Task: estimate the r2SCAN meta-GGA result for C16 Zr2Ni (#140) (partner: MgO(001)).
Answer: work of adhesion to MgO(001) by r2SCAN 0.84 J/m², wetting ratio with MgO(001) by r2SCAN 0.22 and energy of the interface with MgO(001) by r2SCAN 2.17 J/m²

Q: What does r2SCAN meta-GGA give for V5CuB6 (vanadium copper boride) (#38) (partner: MgO(001))?
A: The work of adhesion to MgO(001) by r2SCAN is 2.49 J/m² and the wetting ratio with MgO(001) by r2SCAN is 0.44.

Q: What does r2SCAN meta-GGA give for the Ta-Ru compound Ta3Ru (#123) (partner: MgO(001))?
A: The work of adhesion to MgO(001) by r2SCAN is 0.74 J/m², the wetting ratio with MgO(001) by r2SCAN is 0.13 and the energy of the interface with MgO(001) by r2SCAN is 3.26 J/m².

Q: What does r2SCAN meta-GGA give for MnTi3N4 (Pm-3m) (partner: MgO(001))?
A: The work of adhesion to MgO(001) by r2SCAN is 1.98 J/m² and the wetting ratio with MgO(001) by r2SCAN is 0.78.